Task: estimate the PBE0-D3(BJ) result for gaseous Co(dmp)2 (dmp: 3-dimethylaminopropyl) (remark: a ground state's spin is unsure).
Answer: energy of the quartet relative to the doublet -7.1 kJ/mol